LAK on r²SCAN geometries predicts that a Ga atom (bonded to 4 O at 1.79 to 1.99 Å) in amorphous In-Ga-Zn-O (In:Ga:Zn = 2:2:1) (pristine structure from quench run 7) (remark: such values missed their lab check; a learned potential made the glass) has a ⁷¹Ga quadrupole coupling constant (C_Q) of 30.9 MHz.

r²SCAN with semicore states predicts that a Ga atom (bonded to 5 O at 1.87 to 2.17 Å) in amorphous Ga2O3 (pristine structure from quench run 4) (remark: such values missed their lab check; a learned potential made the glass) has a ⁷¹Ga quadrupole coupling constant (C_Q) of -21.6 MHz.

r2SCAN gives a Ga atom (bonded to 4 O; 2.40 Å from the defect) at interstitial H (charge +1; as a hydroxyl; nearest metals Ga at 2.4 Å, Zn at 2.4 Å, Zn at 2.6 Å, Ga at 3.2 Å and Zn at 3.4 Å) in amorphous In-Ga-Zn-O (In:Ga:Zn = 1:3:6) (remark: such values missed their lab check; a learned potential made the glass; the sign means little, as η is near 1) a ⁷¹Ga quadrupole coupling constant (C_Q) of 29.2 MHz and an EFG tensor asymmetry of 0.97.

r2SCAN gives a Ga atom (bonded to 4 O; 2.25 Å from the defect) at interstitial H (charge -1; as a hydroxyl; nearest metals Ga at 2.3 Å, Zn at 2.4 Å, Zn at 2.5 Å, Ga at 2.6 Å and In at 2.8 Å) in amorphous In-Ga-Zn-O (In:Ga:Zn = 1:1:2) (remark: such values missed their lab check; a learned potential made the glass; metals trap two of the electrons, and in HSE06 such forms are almost never as stable as charge +1; includes a lasting rearrangement of the glass) a ⁷¹Ga quadrupole coupling constant (C_Q) of -17.4 MHz and an EFG tensor asymmetry of 0.87.

r²SCAN with semicore states gives a Ga atom (bonded to 4 O at 1.82 to 1.91 Å) (the lower in coupling of 2 such) in amorphous In-Ga-Zn oxide (In:Ga:Zn = 2:1:1) (defect-free, quenched sample 1) (remark: such values missed their lab check; a learned potential made the glass) a ⁷¹Ga quadrupole coupling constant (C_Q) of 21.5 MHz.

HSE06 on r²SCAN geometries gives a Ga atom (neighbours O at 1.83, 1.86 and 1.89 Å; H at 1.58 Å; nearest metal Ga at 2.90 Å; 1.58 Å from the defect) at an O vacancy holding two H (charge +2; as one H on metal and a hydroxyl; the missing O was bonded to 1 In and 2 Ga; nearest metals Ga at 1.6 Å, In at 2.1 Å, Ga at 2.7 Å, Ga at 3.0 Å and In at 3.2 Å) in a-In-Ga-O (cation ratio In:Ga = 1:1) (remark: such values missed their lab check; a learned potential made the glass; the sign means little, as η is near 1) a ⁷¹Ga quadrupole coupling constant (C_Q) of -14.2 MHz and an EFG tensor asymmetry of 0.92.

HSE06 on r²SCAN geometries predicts that a Ga atom (bonded to 4 O; 3.71 Å from the defect) at interstitial H (charge -1; as a hydroxyl; nearest metals Zn at 2.4 Å, Ga at 2.4 Å, Ga at 2.5 Å, In at 2.7 Å and Zn at 2.7 Å) in a-InGaZnO4 model prepared by cooling at 270 K/ps (remark: such values missed their lab check; a learned potential made the glass; the structure isn't a minimum in HSE06; it may ionize in a larger cell; metals trap two of the electrons, and in HSE06 such forms are almost never as stable as charge +1) has a ⁷¹Ga quadrupole coupling constant (C_Q) of -14.5 MHz.

LAK on r²SCAN geometries gives a Ga atom (bonded to 4 O; 2.88 Å from the defect) at interstitial H (charge -1; as H on metal; nearest metals Ga at 1.6 Å, Zn at 1.8 Å, Zn at 2.8 Å, Ga at 2.9 Å and Ga at 2.9 Å) in a-Ga-Zn-O (cation ratio Ga:Zn = 1:2) (remark: such values missed their lab check; a learned potential made the glass; usually not the lowest form at this charge; the sign means little, as η is near 1) a ⁷¹Ga quadrupole coupling constant (C_Q) of -10.8 MHz.